First-principles data

Compound & Symmetry & Functional & Remark & Formation energy [eV atom⁻¹] \\
\hline
tetragonal CsLaAu4O8 & I-4 & PBEsol & - & -1.0 \\
ScBN2 & C2/m & LDA & doubtful: it includes the strain energy of another functional's geometry & -1.5 \\
PdAu & Pm-3m & PBEsol & - & -0.1 \\
MoSeTe & Pmmn & rev-vdW-DF2 & - & -0.5 \\